Relaxed structures from a DFT study of interstitial Cr in Ge4SeS3 (P-1)

They can include metastable forms and reference structures, such as a clean host or a free molecule. Learned potentials proposed many of the starting structures, and made any amorphous part.

A periodic cell (1 Cr, 32 Ge, 24 S and 8 Se atoms, charge -2, net moment 2 μB), relaxed in DD-RSH-CAM:
65
Lattice="2.3529 -11.3034 -0.0003 -11.5463 -0.0593 -0.0006 -3.515 2.8268 -10.6645" pbc="T T T"
Cr -8.824 -5.982 -10.638
Ge -8.298 -1.659 -10.317
Ge -12.559 -7.502 -9.382
Ge -2.294 -1.754 -9.412
Ge -11.446 0.981 -9.398
Ge -4.553 -4.585 -9.338
Ge -5.828 1.15 -9.34
Ge -6.488 -7.695 -9.227
Ge -10.413 -4.62 -9.154
S -10.509 -2.31 -9.23
S -4.655 -2.155 -9.079
S -13.852 0.625 -9.054
S -9.027 -7.905 -9.021
S -3.416 -7.736 -9.029
S -12.688 -5.086 -9.017
S -6.893 -5.052 -8.999
S -8.181 1.024 -8.975
Se -7.572 -2.085 -7.022
S -10.924 0.61 -7.016
S -5.191 0.688 -7
Se -0.512 -7.759 -6.878
S -9.789 -4.996 -6.901
S -3.974 -4.984 -6.934
Se -1.728 -2.113 -6.915
Ge -10.728 -1.784 -6.801
Se -6.307 -7.716 -6.714
Ge -7.369 -4.535 -6.657
Ge -5.12 -1.737 -6.71
Ge -2.802 0.996 -6.686
Ge -9.537 -7.407 -6.595
Ge -3.733 -7.373 -6.643
Ge -1.621 -4.633 -6.6
Ge -8.534 1.007 -6.639
Ge -4.04 -9.606 -4.014
Ge -9.901 -9.5 -3.994
Ge -1.926 -6.756 -4.006
Ge -11.126 -3.854 -3.972
Ge -5.365 -3.917 -3.951
Ge -8.794 -1.213 -4.011
Ge -7.676 -6.786 -3.89
Ge -3.125 -1.056 -3.893
S -1.647 -9.155 -3.795
Se -6.261 -0.905 -3.821
Se -10.967 -6.38 -3.75
Se -12.123 -0.742 -3.73
S -7.522 -9.199 -3.631
S -8.732 -3.598 -3.633
S -2.997 -3.491 -3.648
Se -5.149 -6.439 -3.547
S 1.15 -9.104 -1.661
S -4.011 -9.735 -1.641
S -2.3 -6.361 -1.566
S -5.902 -3.536 -1.589
S -0.071 -3.486 -1.599
S -9.167 -0.815 -1.602
S -3.514 -0.572 -1.553
S -8.131 -6.406 -1.538
Ge -1.339 -9.442 -1.377
Ge -7.444 -9.801 -1.304
Ge 1.042 -6.745 -1.251
Ge -8.274 -3.992 -1.266
Ge -2.409 -3.965 -1.342
Ge -11.556 -1.059 -1.251
Ge -5.968 -0.802 -1.271
Ge -4.661 -6.623 -1.127

A periodic cell (1 Cr, 32 Ge, 24 S and 8 Se atoms, charge +4, net moment 2 μB), relaxed in DD-RSH-CAM:
65
Lattice="2.3529 -11.3034 -0.0003 -11.5463 -0.0593 -0.0006 -3.515 2.8268 -10.6645" pbc="T T T"
Ge -10.771 -4.861 -10.376
Ge -8.292 -1.293 -10.085
Ge -1.064 -7.574 -9.406
Ge -4.436 -4.623 -9.353
Ge -2.265 -1.715 -9.416
Ge -5.686 1.003 -9.363
Ge -6.821 -7.533 -9.347
S -12.762 -5.196 -9.285
Ge -11.518 1.061 -9.323
S -10.401 -2.076 -9.167
S -3.421 -7.916 -9.084
S -9.211 -7.829 -9.086
S -4.589 -2.235 -9.087
S -8.113 0.811 -9.127
Cr -8.785 -3.813 -9.006
S -13.89 0.624 -9.031
S -6.801 -5.141 -8.834
Se -7.544 -2.281 -7.176
S -9.617 -4.943 -7.058
S -3.819 -5.07 -7.034
Se -1.718 -2.141 -6.971
S -5.192 0.567 -7.021
S -10.971 0.673 -6.989
Se -0.559 -7.757 -6.905
Se -6.287 -7.861 -6.847
Ge -1.447 -4.658 -6.785
Ge -5.052 -1.837 -6.751
Ge -3.737 -7.477 -6.713
Ge -9.573 -7.383 -6.75
Ge -10.765 -1.711 -6.735
Ge -8.586 0.909 -6.672
Ge -2.815 0.987 -6.657
Ge -7.354 -4.655 -6.39
Ge -4.044 -9.589 -4.089
Ge -9.94 -9.556 -3.98
Ge -7.607 -6.841 -3.968
Ge -1.83 -6.807 -4.044
Ge -3.103 -1.119 -3.959
Ge -11.114 -3.883 -3.906
Ge -5.245 -3.902 -3.924
Ge -8.887 -1.14 -3.903
S -1.711 -9.191 -3.676
Se -10.902 -6.404 -3.683
Se -12.134 -0.777 -3.73
Se -6.357 -0.812 -3.748
S -7.503 -9.212 -3.615
Se -5.116 -6.424 -3.637
S -8.755 -3.516 -3.472
S -2.919 -3.532 -3.548
S -4.544 -9.246 -1.609
S 1.165 -9.197 -1.618
S -2.252 -6.369 -1.578
S -3.483 -0.687 -1.6
S -8.12 -6.377 -1.509
S -0.067 -3.476 -1.526
S -5.857 -3.449 -1.495
S -9.3 -0.623 -1.484
Ge -6.853 -9.624 -1.427
Ge -1.207 -9.589 -1.287
Ge -4.524 -6.869 -1.262
Ge -2.372 -3.98 -1.253
Ge 0.989 -6.819 -1.189
Ge -5.855 -0.956 -1.244
Ge -0.207 -1.029 -1.222
Ge -8.252 -3.89 -1.08

A periodic cell (1 Cr, 32 Ge, 24 S and 8 Se atoms, charge -4), relaxed in DD-RSH-CAM with forces of up to 0.11 eV/Å left:
65
Lattice="2.3529 -11.3034 -0.0003 -11.5463 -0.0593 -0.0006 -3.515 2.8268 -10.6645" pbc="T T T"
Cr -8.88 -6.01 -10.65
Ge -8.305 -1.698 -10.369
Ge -4.634 -4.627 -9.431
Ge -2.307 -1.755 -9.433
Ge -11.419 1.022 -9.428
Ge -5.809 1.184 -9.391
Ge -6.543 -7.607 -9.271
Ge -1.054 -7.378 -9.301
Ge -10.383 -4.692 -9.224
S -10.504 -2.367 -9.237
S -7.093 -5.066 -9.103
S -4.679 -2.188 -9.103
S -13.829 0.624 -9.052
S -9.025 -7.878 -9.05
S -3.44 -7.709 -8.975
S -12.711 -5.049 -8.968
S -8.151 1.039 -8.996
S -10.892 0.596 -7.052
S -4.03 -4.991 -6.964
Se -7.586 -2.101 -6.985
S -5.166 0.658 -7.039
S -9.823 -5.045 -6.906
Se -1.74 -2.109 -6.911
Se -0.543 -7.762 -6.847
Ge -10.712 -1.806 -6.841
Se -6.357 -7.709 -6.718
Ge -7.435 -4.585 -6.722
Ge -5.117 -1.766 -6.728
Ge -8.503 1.018 -6.681
Ge -2.79 0.984 -6.703
Ge -9.535 -7.438 -6.595
Ge -3.803 -7.357 -6.593
Ge -1.672 -4.624 -6.577
Ge -9.878 -9.465 -4.059
Ge -4.063 -9.62 -3.963
Ge -1.953 -6.749 -3.96
Ge -8.741 -1.236 -3.95
Ge -7.656 -6.765 -3.888
Ge -5.334 -3.955 -3.938
Ge -11.178 -3.854 -3.859
S -1.682 -9.154 -3.793
Se -10.986 -6.401 -3.774
Ge -3.043 -1.042 -3.83
Se -6.194 -0.906 -3.836
Se -12.023 -0.678 -3.704
S -7.534 -9.169 -3.624
S -8.744 -3.637 -3.641
S -2.973 -3.502 -3.615
Se -5.126 -6.46 -3.532
S 1.107 -9.082 -1.729
S -4.011 -9.751 -1.582
S -5.922 -3.55 -1.604
S -8.9 -0.945 -1.567
S -8.157 -6.413 -1.535
S -2.326 -6.446 -1.536
S -0.074 -3.55 -1.546
S -3.474 -0.554 -1.533
Ge -1.356 -9.44 -1.383
Ge -7.239 -9.885 -1.323
Ge 1.004 -6.715 -1.27
Ge -8.312 -3.98 -1.283
Ge -2.338 -4.036 -1.316
Ge -6.011 -0.791 -1.259
Ge -11.373 -0.42 -1.211
Ge -4.761 -6.718 -1.062

A periodic cell (1 Cr, 32 Ge, 24 S and 8 Se atoms, charge -4, net moment 4 μB), relaxed in DD-RSH-CAM:
65
Lattice="2.3529 -11.3034 -0.0003 -11.5463 -0.0593 -0.0006 -3.515 2.8268 -10.6645" pbc="T T T"
Ge -8.288 -1.624 -10.392
Ge -2.291 -1.739 -9.393
Ge -11.414 0.973 -9.417
Ge -5.753 1.188 -9.382
Ge -6.457 -7.715 -9.254
Ge -12.516 -7.468 -9.31
Ge -4.558 -4.584 -9.3
S -10.513 -2.336 -9.21
Ge -10.409 -4.634 -9.109
S -4.651 -2.14 -9.064
S -8.974 -7.93 -9.039
S -3.344 -7.726 -8.997
S -6.878 -4.998 -8.999
S -13.822 0.629 -9.028
S -8.134 1.102 -8.986
S -12.69 -5.075 -8.947
Se -7.578 -2.052 -7.006
S -10.877 0.6 -7.036
S -5.155 0.707 -7.007
Se -0.475 -7.76 -6.854
S -9.745 -5.033 -6.874
S -3.966 -5.025 -6.87
Se -1.729 -2.106 -6.883
Ge -10.705 -1.796 -6.809
Se -6.338 -7.684 -6.72
Ge -7.335 -4.518 -6.672
Ge -5.121 -1.711 -6.696
Ge -8.474 1.04 -6.65
Ge -2.752 0.991 -6.667
Ge -9.424 -7.456 -6.552
Ge -3.704 -7.42 -6.574
Ge -1.627 -4.647 -6.53
Ge -9.987 -9.45 -4.1
Ge -4.059 -9.624 -4.029
Ge -2.01 -6.76 -4.047
Ge -5.356 -3.972 -3.964
Ge -7.736 -6.734 -3.911
Ge -11.208 -3.851 -3.87
Ge -8.791 -1.24 -3.945
Ge -3.104 -1.084 -3.859
Se -6.234 -0.925 -3.866
S -1.684 -9.156 -3.828
Se -11.012 -6.4 -3.784
S -7.624 -9.179 -3.72
S -8.765 -3.646 -3.651
Se -12.096 -0.692 -3.749
S -2.983 -3.534 -3.614
Se -5.153 -6.48 -3.522
S -4.031 -9.739 -1.652
S 1.072 -9.058 -1.736
S -8.197 -6.403 -1.553
S -5.945 -3.546 -1.629
S -8.974 -0.923 -1.58
S -3.508 -0.574 -1.55
Ge -7.506 -9.945 -1.455
S -2.317 -6.456 -1.522
S -0.074 -3.599 -1.548
Ge -1.364 -9.446 -1.379
Ge 0.956 -6.688 -1.289
Ge -2.346 -4.07 -1.314
Ge -8.336 -3.992 -1.29
Ge -6.028 -0.798 -1.298
Ge -11.533 -0.537 -1.278
Ge -4.664 -6.645 -1.078
Cr -5.459 -8.858 -0.045

A periodic cell (1 Cr, 32 Ge, 24 S and 8 Se atoms, charge +1, net moment 3 μB), relaxed in DD-RSH-CAM:
65
Lattice="2.3529 -11.3034 -0.0003 -11.5463 -0.0593 -0.0006 -3.515 2.8268 -10.6645" pbc="T T T"
Cr -12.355 -2.924 -10.654
Ge -1.143 -7.371 -9.537
Ge -6.845 -7.428 -9.435
Ge -4.49 -4.597 -9.364
Ge -8.018 -1.745 -9.439
Ge -5.737 1.104 -9.391
Ge -11.472 0.958 -9.295
Ge -10.108 -4.785 -9.225
S -9.208 -7.951 -9.078
S -3.505 -7.781 -9.093
S -6.896 -4.978 -9.092
S -12.588 -4.944 -9.063
Ge -2.393 -1.599 -9.104
S -8.132 0.672 -9.086
S -10.354 -2.356 -9.004
S -4.646 -2.136 -8.995
S -13.917 0.655 -8.964
Se -0.605 -7.68 -6.981
S -3.957 -4.986 -7.004
S -10.912 0.559 -6.976
S -5.264 0.724 -7.002
Se -6.365 -7.798 -6.921
S -9.656 -5.149 -6.93
Se -7.547 -2.165 -6.922
Se -1.784 -2.065 -6.764
Ge -9.597 -7.569 -6.699
Ge -3.831 -7.388 -6.694
Ge -7.271 -4.711 -6.71
Ge -1.619 -4.615 -6.662
Ge -8.528 0.969 -6.703
Ge -10.785 -1.811 -6.616
Ge -5.085 -1.661 -6.601
Ge -2.931 1.134 -6.578
Ge -7.586 -6.911 -4.034
Ge -1.92 -6.718 -4.003
Ge -11.113 -3.985 -4.003
Ge -5.385 -3.789 -3.985
Ge -8.805 -1.227 -4.009
Ge -9.854 -9.624 -3.947
Ge -4.198 -9.414 -3.924
Ge -3.068 -1.044 -3.888
Se -10.909 -6.5 -3.768
Se -5.094 -6.322 -3.848
S -8.679 -3.681 -3.794
Se -6.327 -0.658 -3.763
S -7.451 -9.344 -3.735
S -1.809 -9.109 -3.653
Se -12.055 -0.83 -3.661
S -3.02 -3.445 -3.642
S 1.153 -9.182 -1.576
S -4.667 -9.044 -1.56
S -7.539 -6.885 -1.591
S -2.295 -6.27 -1.644
S -0.062 -3.608 -1.629
S -5.955 -3.392 -1.596
Ge -8.331 -3.555 -1.488
S -9.03 -1.264 -1.542
S -3.489 -0.643 -1.54
Ge -1.227 -9.516 -1.299
Ge -7.088 -9.23 -1.327
Ge 0.64 -6.852 -1.314
Ge -4.744 -6.631 -1.323
Ge -2.458 -3.904 -1.33
Ge -5.861 -0.997 -1.265
Ge -11.464 -1.314 -1.209

A periodic cell (1 Cr, 32 Ge, 24 S and 8 Se atoms, charge +1, net moment 5 μB), relaxed in DD-RSH-CAM:
65
Lattice="2.3529 -11.3034 -0.0003 -11.5463 -0.0593 -0.0006 -3.515 2.8268 -10.6645" pbc="T T T"
Ge -1.12 -7.404 -9.462
Ge -8.037 -1.753 -9.467
Ge -6.841 -7.437 -9.429
Ge -5.749 1.1 -9.39
Ge -4.506 -4.586 -9.342
Ge -11.479 0.962 -9.316
Ge -10.16 -4.814 -9.219
S -9.214 -7.945 -9.073
S -3.5 -7.785 -9.083
S -6.893 -4.995 -9.071
Ge -2.415 -1.626 -9.14
S -8.145 0.661 -9.083
S -12.598 -5.038 -8.987
S -10.406 -2.378 -9.037
S -4.672 -2.139 -8.986
S -13.908 0.632 -8.984
S -3.983 -4.991 -7.006
S -10.928 0.549 -6.997
S -5.27 0.719 -7.005
Se -6.369 -7.798 -6.913
Se -0.586 -7.737 -6.933
S -9.665 -5.155 -6.927
Se -7.59 -2.15 -6.937
Se -1.804 -2.096 -6.791
Ge -9.582 -7.576 -6.696
Ge -3.843 -7.4 -6.697
Ge -7.289 -4.691 -6.696
Ge -8.545 0.963 -6.705
Ge -1.636 -4.643 -6.618
Ge -10.819 -1.825 -6.641
Ge -5.123 -1.66 -6.592
Ge -2.924 1.075 -6.582
Ge -9.858 -9.613 -3.977
Ge -7.57 -6.888 -4.042
Ge -1.882 -6.744 -3.985
Ge -11.072 -3.963 -3.994
Ge -5.363 -3.789 -3.965
Ge -8.82 -1.2 -4.019
Ge -4.208 -9.42 -3.922
Se -5.067 -6.324 -3.852
Ge -3.059 -1.066 -3.906
Se -10.868 -6.485 -3.764
S -8.67 -3.644 -3.754
Se -6.332 -0.659 -3.777
S -7.463 -9.328 -3.744
Se -12.062 -0.817 -3.692
S -1.814 -9.135 -3.648
S -2.988 -3.465 -3.646
S 1.131 -9.174 -1.595
S -4.683 -9.042 -1.559
S -7.534 -6.853 -1.62
S -2.244 -6.29 -1.63
S -0.029 -3.577 -1.622
S -5.907 -3.373 -1.595
S -9.069 -1.071 -1.586
S -3.465 -0.646 -1.555
Ge -8.321 -3.424 -1.417
Ge -1.242 -9.55 -1.297
Ge -7.105 -9.23 -1.329
Ge 0.721 -6.841 -1.32
Ge -4.723 -6.64 -1.334
Ge -2.414 -3.914 -1.331
Ge -5.842 -0.995 -1.277
Ge -11.474 -1.257 -1.23
Cr -8.82 -5.752 -0.018

A periodic cell (32 Ge, 24 S and 8 Se atoms), relaxed in DD-RSH-CAM:
64
Lattice="2.3529 -11.3034 -0.0003 -11.5463 -0.0593 -0.0006 -3.515 2.8268 -10.6645" pbc="T T T"
Ge -8.058 -1.737 -9.455
Ge -6.866 -7.399 -9.438
Ge -1.09 -7.373 -9.444
Ge -10.302 -4.603 -9.399
Ge -4.523 -4.589 -9.397
Ge -2.273 -1.726 -9.443
Ge -11.478 1.043 -9.386
Ge -5.714 1.071 -9.391
S -9.234 -7.842 -9.097
S -3.46 -7.817 -9.098
S -12.69 -5.014 -9.095
S -6.91 -4.982 -9.095
S -10.426 -2.187 -9.094
S -4.64 -2.172 -9.097
S -13.869 0.634 -9.093
S -8.107 0.687 -9.09
Se -0.589 -7.74 -6.95
S -9.766 -5.014 -7.045
S -3.988 -4.989 -7.037
Se -7.543 -2.117 -6.959
S -10.955 0.64 -7.029
S -5.172 0.661 -7.038
Se -6.362 -7.768 -6.948
Se -1.766 -2.086 -6.95
Ge -9.619 -7.408 -6.728
Ge -3.849 -7.385 -6.726
Ge -7.398 -4.645 -6.73
Ge -1.621 -4.62 -6.727
Ge -10.803 -1.756 -6.717
Ge -5.031 -1.734 -6.727
Ge -8.585 1.011 -6.716
Ge -2.806 1.033 -6.727
Ge -9.883 -9.532 -3.98
Ge -4.108 -9.507 -3.972
Ge -7.662 -6.769 -3.982
Ge -1.885 -6.741 -3.98
Ge -11.05 -3.888 -3.973
Ge -5.289 -3.857 -3.966
Ge -8.834 -1.126 -3.977
Ge -3.061 -1.092 -3.973
Se -10.916 -6.416 -3.757
Se -5.144 -6.387 -3.753
Se -12.091 -0.756 -3.751
S -7.515 -9.166 -3.664
S -1.741 -9.137 -3.664
S -8.682 -3.517 -3.657
S -2.919 -3.491 -3.666
Se -6.321 -0.739 -3.746
S -4.597 -9.172 -1.608
S 1.178 -9.143 -1.61
S -8.039 -6.34 -1.602
S -2.273 -6.309 -1.61
S -5.752 -3.524 -1.589
S 0.013 -3.5 -1.606
S -9.231 -0.68 -1.606
S -3.453 -0.652 -1.603
Ge -6.986 -9.565 -1.31
Ge -1.213 -9.538 -1.307
Ge -10.411 -6.785 -1.258
Ge -4.641 -6.756 -1.259
Ge -8.15 -3.925 -1.298
Ge -2.378 -3.891 -1.313
Ge -11.591 -1.137 -1.252
Ge -5.817 -1.099 -1.246

A periodic cell (1 Cr, 32 Ge, 24 S and 8 Se atoms, charge +1, net moment 5 μB), relaxed in HSE06:
65
Lattice="2.3529 -11.3034 -0.0003 -11.5463 -0.0593 -0.0006 -3.515 2.8268 -10.6645" pbc="T T T"
Cr -12.316 -2.93 -10.661
Ge -8.046 -1.746 -9.463
Ge -6.844 -7.44 -9.417
Ge -1.112 -7.403 -9.443
Ge -5.748 1.094 -9.384
Ge -4.513 -4.589 -9.346
Ge -11.481 0.966 -9.314
Ge -10.167 -4.802 -9.222
Ge -2.407 -1.637 -9.162
S -9.215 -7.943 -9.068
S -3.488 -7.793 -9.076
S -6.896 -5.002 -9.066
S -8.143 0.664 -9.081
S -12.603 -5.023 -9.007
S -10.414 -2.368 -9.039
S -4.667 -2.148 -9.005
S -13.905 0.624 -8.991
S -3.987 -4.994 -7.015
S -10.935 0.551 -7
S -5.265 0.714 -7.009
Se -6.364 -7.803 -6.916
Se -0.587 -7.743 -6.932
S -9.673 -5.15 -6.93
Se -7.584 -2.153 -6.946
Se -1.801 -2.101 -6.809
Ge -9.586 -7.569 -6.701
Ge -3.846 -7.4 -6.699
Ge -7.299 -4.69 -6.699
Ge -8.552 0.96 -6.708
Ge -1.645 -4.641 -6.636
Ge -10.824 -1.825 -6.649
Ge -5.118 -1.665 -6.611
Ge -2.917 1.065 -6.599
Ge -9.867 -9.604 -3.975
Ge -7.572 -6.881 -4.027
Ge -1.865 -6.745 -3.972
Ge -11.068 -3.959 -3.989
Ge -5.36 -3.788 -3.959
Ge -8.819 -1.206 -3.994
Ge -4.202 -9.422 -3.925
Ge -3.055 -1.072 -3.907
Se -5.07 -6.319 -3.847
Se -6.335 -0.657 -3.776
S -7.473 -9.317 -3.743
Se -10.855 -6.475 -3.746
S -8.673 -3.651 -3.738
Se -12.066 -0.808 -3.696
S -1.811 -9.134 -3.648
S -2.989 -3.469 -3.639
S 1.126 -9.162 -1.599
S -4.689 -9.043 -1.568
S -7.55 -6.839 -1.611
S -2.235 -6.297 -1.625
S -0.033 -3.568 -1.629
S -5.913 -3.378 -1.593
S -9.078 -1.075 -1.577
S -3.471 -0.649 -1.561
Ge -8.328 -3.454 -1.395
Ge -1.245 -9.555 -1.305
Ge -7.109 -9.227 -1.337
Ge 0.77 -6.822 -1.3
Ge -4.717 -6.645 -1.341
Ge -2.406 -3.921 -1.327
Ge -5.849 -0.996 -1.284
Ge -11.474 -1.25 -1.24

A periodic cell (1 Cr, 32 Ge, 24 S and 8 Se atoms, charge +1, net moment 5 μB), relaxed in HSE06:
65
Lattice="2.3529 -11.3034 -0.0003 -11.5463 -0.0593 -0.0006 -3.515 2.8268 -10.6645" pbc="T T T"
Ge -10.453 -4.51 -9.721
Ge -6.782 -7.496 -9.477
Ge -1.095 -7.396 -9.454
Ge -8.061 -1.755 -9.456
Ge -4.462 -4.6 -9.422
Ge -2.308 -1.708 -9.424
Ge -11.469 0.964 -9.402
Ge -5.707 1.041 -9.393
S -9.174 -7.931 -9.23
S -6.825 -5.06 -9.238
S -12.765 -5.021 -9.173
S -10.457 -2.144 -9.161
S -3.459 -7.844 -9.122
S -4.661 -2.184 -9.105
S -13.873 0.639 -9.096
S -8.098 0.65 -9.108
S -9.678 -5.087 -7.315
S -3.98 -5.016 -7.064
S -5.178 0.653 -7.051
Se -6.355 -7.799 -6.962
Se -0.575 -7.724 -6.971
Se -7.566 -2.157 -6.976
Se -1.798 -2.093 -6.955
S -10.943 0.609 -7.047
Ge -9.585 -7.475 -6.897
Ge -7.29 -4.669 -6.906
Ge -3.831 -7.414 -6.768
Ge -1.62 -4.618 -6.783
Ge -10.829 -1.791 -6.773
Ge -5.049 -1.745 -6.748
Ge -8.573 0.973 -6.749
Ge -2.81 1.042 -6.739
Cr -9.126 -5.382 -5.001
Ge -9.905 -9.495 -3.976
Ge -4.11 -9.545 -4.016
Ge -1.956 -6.761 -3.994
Ge -5.366 -3.874 -3.958
Ge -8.886 -1.095 -4.001
Ge -3.132 -1.072 -3.993
Ge -7.496 -6.918 -3.803
Ge -11.302 -3.779 -3.819
Se -6.361 -0.772 -3.781
Se -12.152 -0.726 -3.777
S -1.745 -9.148 -3.69
Se -5.105 -6.42 -3.699
S -3.003 -3.477 -3.667
S -7.492 -9.227 -3.634
Se -11.036 -6.346 -3.582
S -8.867 -3.469 -3.517
S -4.55 -9.242 -1.634
S 1.17 -9.169 -1.61
S -2.296 -6.301 -1.622
S -5.804 -3.525 -1.597
S -9.274 -0.717 -1.627
S -3.497 -0.66 -1.627
S -8.028 -6.385 -1.495
S -0.149 -3.407 -1.502
Ge -6.918 -9.645 -1.268
Ge -1.232 -9.55 -1.334
Ge -2.526 -3.875 -1.298
Ge -5.866 -1.095 -1.283
Ge -11.682 -1.042 -1.27
Ge -4.594 -6.839 -1.2
Ge -8.145 -3.941 -1.161
Ge -10.414 -6.853 -1.096

A periodic cell (1 Cr, 32 Ge, 24 S and 8 Se atoms, charge +1, atomic moments summing to 3.9 μB), relaxed in r2SCAN+rVV10 with forces of up to 0.17 eV/Å left:
65
Lattice="2.3529 -11.3034 -0.0003 -11.5463 -0.0593 -0.0006 -3.515 2.8268 -10.6645" pbc="T T T"
Cr -12.312 -2.94 -10.644
Ge -1.099 -7.401 -9.47
Ge -8.036 -1.747 -9.489
Ge -6.836 -7.449 -9.436
Ge -4.499 -4.594 -9.359
Ge -5.735 1.079 -9.386
Ge -11.472 0.948 -9.321
Ge -10.157 -4.807 -9.23
Ge -2.398 -1.636 -9.177
S -9.209 -7.952 -9.087
S -3.474 -7.801 -9.087
S -6.886 -5.005 -9.082
S -10.417 -2.366 -9.068
S -8.135 0.661 -9.084
S -12.603 -4.993 -9.043
S -4.664 -2.156 -9.026
S -13.9 0.63 -9.004
S -3.976 -4.994 -7.017
Se -7.581 -2.164 -6.96
S -10.932 0.548 -6.991
S -5.254 0.704 -6.999
Se -6.353 -7.814 -6.928
Se -0.58 -7.739 -6.947
S -9.676 -5.148 -6.924
Se -1.794 -2.103 -6.813
Ge -9.581 -7.573 -6.712
Ge -3.836 -7.407 -6.703
Ge -7.294 -4.691 -6.701
Ge -10.816 -1.833 -6.657
Ge -8.544 0.953 -6.698
Ge -1.631 -4.636 -6.64
Ge -5.112 -1.684 -6.617
Ge -2.904 1.063 -6.597
Ge -9.88 -9.588 -3.983
Ge -7.578 -6.869 -4.034
Ge -1.86 -6.735 -3.967
Ge -11.07 -3.952 -3.985
Ge -5.369 -3.789 -3.96
Ge -8.831 -1.213 -3.972
Ge -4.21 -9.427 -3.927
Ge -3.068 -1.062 -3.905
Se -5.07 -6.315 -3.849
Se -6.347 -0.657 -3.766
S -7.482 -9.315 -3.745
S -1.814 -9.13 -3.654
Se -10.854 -6.461 -3.723
S -8.675 -3.668 -3.705
Se -12.087 -0.788 -3.69
S -2.993 -3.464 -3.646
S 1.11 -9.147 -1.587
S -4.695 -9.043 -1.561
S -7.565 -6.822 -1.609
S -2.24 -6.291 -1.613
S -0.048 -3.548 -1.615
S -5.912 -3.394 -1.576
S -9.104 -1.061 -1.561
S -3.474 -0.651 -1.552
Ge -1.261 -9.555 -1.297
Ge -7.115 -9.238 -1.333
Ge 0.786 -6.802 -1.266
Ge -4.725 -6.64 -1.335
Ge -2.417 -3.909 -1.319
Ge -8.332 -3.496 -1.346
Ge -5.856 -1.003 -1.269
Ge -11.494 -1.222 -1.23

A periodic cell (1 Cr, 32 Ge, 24 S and 8 Se atoms, charge +1, net moment 5 μB), relaxed in DD-RSH-CAM:
65
Lattice="2.3529 -11.3034 -0.0003 -11.5463 -0.0593 -0.0006 -3.515 2.8268 -10.6645" pbc="T T T"
Ge -6.867 -7.39 -9.467
Ge -2.294 -1.756 -9.455
Ge -4.571 -4.558 -9.392
Ge -8.023 -1.774 -9.426
Ge -10.308 -4.691 -9.315
Ge -5.68 1.059 -9.35
Ge -11.336 0.835 -9.219
Ge -1.249 -7.284 -9.139
S -6.969 -4.975 -9.088
S -10.392 -2.295 -9.074
S -4.675 -2.14 -9.081
S -8.071 0.668 -9.072
S -9.229 -8.031 -9.034
S -3.506 -7.797 -8.993
S -12.738 -5.025 -8.982
S -13.774 0.615 -8.994
S -9.753 -5.102 -6.999
S -4.089 -4.931 -7.007
S -5.16 0.659 -7.008
Se -6.412 -7.818 -6.942
Se -7.545 -2.159 -6.92
Se -1.763 -2.083 -6.929
S -10.845 0.496 -6.925
Se -0.625 -7.74 -6.788
Ge -7.367 -4.701 -6.703
Ge -10.756 -1.925 -6.696
Ge -5.022 -1.748 -6.695
Ge -8.467 0.948 -6.693
Ge -9.639 -7.477 -6.638
Ge -3.948 -7.31 -6.596
Ge -1.744 -4.576 -6.58
Ge -2.818 1.013 -6.623
Ge -9.896 -9.611 -3.993
Ge -4.186 -9.436 -3.969
Ge -7.641 -6.851 -4.015
Ge -11.039 -3.956 -3.976
Ge -8.744 -1.236 -4.038
Ge -3.058 -1.088 -3.985
Ge -1.884 -6.717 -3.908
Ge -5.382 -3.764 -3.927
S -7.492 -9.296 -3.76
Se -5.155 -6.306 -3.775
Se -12.042 -0.83 -3.76
Se -6.242 -0.666 -3.85
Se -10.886 -6.469 -3.694
S -8.644 -3.674 -3.745
S -1.812 -9.116 -3.642
S -2.988 -3.478 -3.647
S 1.144 -9.228 -1.622
S -4.735 -9.027 -1.593
S -7.89 -6.724 -1.581
S -2.29 -6.302 -1.554
S -0.04 -3.522 -1.593
S -5.856 -3.396 -1.561
S -8.705 -1.2 -1.615
S -3.419 -0.643 -1.628
Ge -7.147 -9.075 -1.423
Ge -1.237 -9.571 -1.326
Ge -4.665 -6.645 -1.276
Ge -2.411 -3.9 -1.301
Ge -8.278 -3.578 -1.331
Ge -0.451 -1.19 -1.317
Ge -5.898 -0.992 -1.334
Ge -10.295 -6.908 -1.233
Cr -9.992 -0.094 -0.014

A periodic cell (1 Cr, 32 Ge, 24 S and 8 Se atoms, charge +1, atomic moments summing to 3.9 μB), relaxed in r2SCAN+rVV10:
65
Lattice="2.3529 -11.3034 -0.0003 -11.5463 -0.0593 -0.0006 -3.515 2.8268 -10.6645" pbc="T T T"
Ge -10.445 -4.516 -9.753
Ge -6.776 -7.496 -9.479
Ge -1.08 -7.401 -9.456
Ge -8.049 -1.766 -9.46
Ge -4.466 -4.612 -9.418
Ge -2.308 -1.705 -9.432
Ge -11.464 0.969 -9.398
Ge -5.704 1.036 -9.395
S -9.171 -7.921 -9.218
S -6.833 -5.064 -9.218
S -12.756 -5.024 -9.175
S -10.45 -2.15 -9.17
S -3.451 -7.846 -9.127
S -4.663 -2.191 -9.112
S -13.871 0.646 -9.096
S -8.097 0.643 -9.106
S -9.691 -5.076 -7.302
Se -6.343 -7.808 -6.96
Se -0.562 -7.736 -6.966
S -3.975 -5.017 -7.048
Se -7.552 -2.162 -6.97
Se -1.786 -2.107 -6.963
S -10.937 0.606 -7.035
S -5.172 0.652 -7.042
Ge -9.579 -7.466 -6.863
Ge -7.296 -4.667 -6.856
Ge -3.818 -7.421 -6.763
Ge -1.607 -4.627 -6.77
Ge -10.82 -1.804 -6.774
Ge -5.038 -1.753 -6.744
Ge -8.561 0.966 -6.732
Ge -2.798 1.033 -6.723
Cr -9.131 -5.392 -5.005
Ge -9.916 -9.492 -3.991
Ge -4.121 -9.539 -4.033
Ge -1.959 -6.751 -4.003
Ge -5.387 -3.865 -3.971
Ge -8.896 -1.096 -4.01
Ge -3.145 -1.067 -3.998
Ge -11.304 -3.782 -3.856
Ge -7.506 -6.901 -3.817
Se -6.375 -0.764 -3.779
Se -12.167 -0.721 -3.779
S -7.5 -9.218 -3.653
S -1.75 -9.143 -3.706
Se -5.114 -6.403 -3.699
S -3.017 -3.478 -3.681
Se -11.025 -6.345 -3.59
S -8.86 -3.486 -3.543
S -4.556 -9.24 -1.637
S 1.168 -9.165 -1.612
S -2.294 -6.296 -1.619
S -5.806 -3.523 -1.593
S -9.276 -0.721 -1.624
S -3.499 -0.653 -1.622
S -8.037 -6.377 -1.487
S -0.14 -3.413 -1.519
Ge -6.925 -9.643 -1.272
Ge -1.238 -9.538 -1.337
Ge -2.524 -3.868 -1.303
Ge -5.873 -1.09 -1.275
Ge -0.142 -0.985 -1.266
Ge -4.596 -6.837 -1.192
Ge -8.15 -3.929 -1.153
Ge -10.426 -6.85 -1.076
